Calculated properties

DFT (r2SCAN) gives ScGaAlN₃ (scandium gallium aluminum nitride) [Imm2] (uniaxial [010] strain of -0.75%) an E(ε) − E(0) of 0.508 meV per atom and a longitudinal stress in uniaxial tension (+) or compression (−) of -2.071 GPa.

DFT (PBEsol) predicts that SrCO₃ (strontium carbonate) [R3m] (uniaxial [0001] strain of -0.75%) has an E(ε) − E(0) of 0.142 meV per atom and a longitudinal stress in uniaxial tension (+) or compression (−) of -0.322 GPa.

DFT (r2SCAN) gives CsCl-type RuSi [Pm-3m] (+1.12% shear strain between [110] and [001]) a lowest optical-branch frequency at the BZ center (negative for an imaginary mode) of 222.4 cm⁻¹.

MACE-MPA-0 (machine-learned potential) predicts that Cd3ZnO4 [Cmmm] has a volume of 12.8 Å3/atom.

DFT (r2SCAN) predicts that Mg2Cd2STe3 [Cm] has a me* of 0.18 m₀.

PET-OMAD-S (machine-learned potential) gives ScYAl₂N₄ (scandium yttrium aluminum nitride) [P2/m] a shear modulus (VRH average) of 117.0 GPa, an E_VRH of 292.9 GPa, a Poisson's ratio (Voigt–Reuss–Hill average) of 0.252, a vL (polycrystal) of 8.562 km s⁻¹, a polycrystalline transverse sound velocity of 4.927 km s⁻¹ and a Debye temperature (elastic) of 743.8 K.

DFT (r2SCAN) gives chalcostibite CuSbS2 [Pnma] (+0.5% uniaxial strain along [001]) an E(ε) − E(0) of 0.082 meV per atom and a longitudinal stress in uniaxial tension (+) or compression (−) of 0.248 GPa.

DFT (PBEsol) predicts that WNbSiN [Pmm2] has a lowest optical-branch frequency at the BZ center (negative for an imaginary mode) of 106.0 cm⁻¹, a total EPC strength λ of 0.579 and an electron mean free path at 300 K of 6.131 nm.